Simulation summary

compound, symmetry, theory, result
RbO3, P21, r2SCAN, splitting between the top valence band and the next same-spin band 0.88 eV
CeCoCr2O8, Cm, r²SCAN+U, splitting between the top valence band and the next same-spin band 1.76 eV; absolute VBM↑–VBM↓ separation 0.16 eV
orthorhombic Sr2CuNpS5, Cmc21, r2SCAN, splitting between the top valence band and the next same-spin band 0.00 eV
triclinic Na2Ni(SeO4)2·2H2O, P-1, r²SCAN+U, splitting between the top valence band and the next same-spin band 0.00 eV